According to hybrid DFT (HSE06), Co3PtN (Pm-3m) (under biaxial strain of +2% in the (001) plane) has an atomic volume of 11.3 A^3/atom.
At the PET-OMat-S (machine-learned potential) level, Hg3Zn2Te5 (I-4m2) shows a frequency of the lowest Γ-point optical mode (negative values denote imaginary frequencies) of 21.10 cm^-1.
At the HISS level, MnHfF6 (R-3) shows an atomic volume of 17.4 A^3/atom.
At the DFT (r2SCAN) level, Sr2Au (Fm-3m) shows an atomic volume of 37.1 A^3/atom.
According to DFT (r2SCAN), Ag2TaAsO6 (P-1) has a formation energy from the elements of -1.60 eV/atom.
At the SevenNet-l3i5 (machine-learned potential) level, TaNbCo3Ni (R3m) (remark: without LO-TO splitting) shows a highest optical phonon frequency at Γ of 364 cm^-1.
According to DFT (r2SCAN), CaIrO3-type MgGeO3 (under uniaxial strain of +0.75% in the [010] direction) has an elastic strain energy of 0.529 meV/atom and a uniaxial stress σ (positive in tension) of 2.485 GPa.
At the DFT-PBEsol level, SrMg2H6 (P-31m) (remark: without LO-TO splitting) shows a highest optical phonon frequency at Γ of 1321 cm^-1.